Computed values

* InGaZnO₄ (space group P2/m), pair made of nitrogen on the oxygen site and an indium vacancy (N_O–V_In), Ga and Zn ordered in rows, charge +2, on the In site with 6 O at 2.15 to 2.21 Å and the O site with 1 Ga at 1.94 Å and 3 In at 2.21 to 2.23 Å, atom: In with 6 O at 2.10 to 2.45 Å, 2.3 Å from the defect: r2SCAN ΔSCF (remark: such values missed their lab check, which had only other elements) core-level In 3d binding-energy shift (relative to the same site in the perfect crystal) 1.20 eV, core-level In 3d binding-energy shift (relative to the mean over In's sites in the perfect crystal) 1.17 eV, initial-state part of the In 3d shift (relative to the same site in the perfect crystal) 1.27 eV, final-state (screening) part of the In 3d shift (relative to the same site in the perfect crystal) -0.07 eV